{"formula": "Pt4CuAl3", "sg": "P4/mmm", "xc": "r2SCAN", "heat of formation [eV atom⁻¹]": -0.87}
{"formula": "KHBr₂", "sg": "R3̄m", "xc": "PET-OMat-S (machine-learned potential)", "heat of formation [eV atom⁻¹]": -1.13}
{"formula": "zirconium tungsten silicide Zr₃WSi₂", "sg": "Fmm2", "xc": "r2SCAN", "heat of formation [eV atom⁻¹]": -0.63}
{"formula": "Ca₂Mg₃Pd intermetallic", "sg": "R3̄m", "xc": "optPBE-vdW", "heat of formation [eV atom⁻¹]": -0.32}
{"formula": "Cd₇Se₂Te₅", "sg": "C2/m", "xc": "vdW-DF3-opt1", "remark": "doubtful: it includes the strain energy of another functional's geometry", "heat of formation [eV atom⁻¹]": -0.34}
{"formula": "zirconium vanadium phosphide Zr₃VP₄", "sg": "P3m1", "xc": "HSE06", "heat of formation [eV atom⁻¹]": -1.33}
{"formula": "Hg₃ZnSSeTe₂", "sg": "Cm", "xc": "AM05", "heat of formation [eV atom⁻¹]": -0.25}
{"formula": "BaSr3Bi2In2S10", "sg": "Cm", "xc": "r2SCAN", "heat of formation [eV atom⁻¹]": -1.48}